Calculated properties

non-crystalline InGaZnO4 formed by cooling at 3 kelvin per picosecond, Zn atom (neighbours O at 1.85, 1.87 and 2.00 Å; nearest metal Ga at 3.04 Å; 2.22 Å from the defect) at an O vacancy (charge +2; the missing O was bonded to 1 In, 1 Ga and 2 Zn; nearest metals Zn at 2.2 Å, In at 2.5 Å, Ga at 2.7 Å, Zn at 3.0 Å and In at 3.5 Å) by HSE06 ΔSCF on r2SCAN geometries (remark: not checked against measurements; a learned potential made the glass; includes a lasting rearrangement of the glass; without the cell's charged background, about 0.2 eV higher per unit of positive charge) → core-level Zn 2p binding-energy shift (relative to its element's mean in the defect-free film) 1.14 eV
hydroxylated (101) surface of α-cristobalite SiO2 with 4.9 single silanol groups nm⁻², etch step (*O)SiF3 + HF(g) → *OH + SiF4(g) (HF breaking the last Si-O back bond; once the site has reacted with 2 HF), 1.63 nm² surface cell by HSE06-D3(BJ)//r2SCAN+rVV10 (remark: not checked against measurements) → adsorption energy before reaction (negative if bound) -0.64 eV, reaction energy (from the separated reactants to the separated products) -0.04 eV, reaction energy (from the separated reactants to the separated products, at the best site found) -0.11 eV, reaction energy (from the separated reactants to the adsorbed products, before desorption) -0.31 eV, desorption energy of the gaseous product 0.27 eV
vacuum-separated HfO2 (100) slab containing 3 cation planes and constructed from the antipolar orthorhombic structure (space group Pbca), hkl relative to a 10.0 Å × 5.2 Å × 5.0 Å cell, unpassivated by r2SCAN+rVV10 (remark: not checked against measurements; it may have no barrier to the lower form; only metastable) → effective coordination number in cation layer 1 (counted from the face with the higher vacuum level) 4.4, effective coordination number in cation layer 2 (counted from the face with the higher vacuum level) 6.7, effective coordination number in cation layer 3 (counted from the face with the higher vacuum level) 5.3
bare Ru(0001), surface Ru atom (bonded to H and 9 Ru; level with the adsorbate-free surface's top heavy atom; one of 2 alike) beside reacted MeCHO (split into C2H3O (on Ru) and H (on Ru)), coverage 0.99 per nm² by RPBE ΔSCF on r2SCAN+rVV10 geometries (remark: other products may be lower) → core-level Ru 3d5/2 binding energy (from the Fermi level, calibrated to one measured line) 279.62 eV, core-level Ru 3d5/2 binding-energy shift (relative to the substrate's own line) -0.37 eV